Computed values

Q: What does DD-RSH-CAM give for Ir_Ga in zinc indium gallium oxide (ZnInGaO4) in #160?
A: The nearest-neighbour Ir–O distance, charge state +1 is 1.91 Å, the Ir off-site displacement, q = +1 is 0.10 Å, the nearest-neighbour Ir–O distance, charge state 0 is 2.00 Å, the Ir off-site displacement, q = 0 is 0.07 Å, the nearest-neighbour Ir–O distance, charge state -1 is 1.98 Å and the Ir off-site displacement, q = -1 is 0.56 Å.

Q: What does r2SCAN ΔSCF on r2SCAN+rVV10 geometries give for a C atom (bonded to 2 H, O and C; one of 5 alike) of intact adsorbed Ta(OEt)5 on low-cristobalite SiO2 (101) facet terminated by single silanols at 4.9/nm² (coverage 0.61 per nm²) (remark: not checked against measurements)?
A: The core-level C 1s binding-energy shift (relative to C bonded to 2 H, O and C in gaseous Ta(OEt)5) is -0.31 eV, the initial-state part of the C 1s shift (relative to C bonded to 2 H, O and C in gaseous Ta(OEt)5) is 0.35 eV and the final-state (screening) part of the C 1s shift (relative to C bonded to 2 H, O and C in gaseous Ta(OEt)5) is -0.66 eV.

Task: estimate the LAK + Landauer transport result for C interstitial at the asymmetric 64° (8 -9 1 12)/(3 2 -5 -18) grain boundary in hcp Ru (site ranked 3 of 106 from the most stable by a learned potential, 0.8 solute atoms per nm²) (remark: the same calculation in r2SCAN missed its lab check on pure metals' clean boundaries).
Answer: additional specific resistance due to the solute -0.010 fΩ m², area-normalized resistance 0.689 fΩ m², average probability that an electron coming from the (8 -9 1 12) grain is reflected 53.4 %, average probability that an electron coming from the (3 2 -5 -18) grain is reflected 55.4 % and G/A (Landauer) 0.7898 ×10¹⁵ S/m²